Computed values

Ba3HfSb2O9 (P3m1, #156) by r²SCAN => energy of formation -2.7 eV per atom
SnCl2·H2O (P212121) by r²SCAN+rVV10 => energy of formation -1.1 eV per atom